DFT results

C4H6Te2 [#43] by PET-OMAD-S+D3(BJ) (machine-learned potential) → volume 13.3 Å³/atom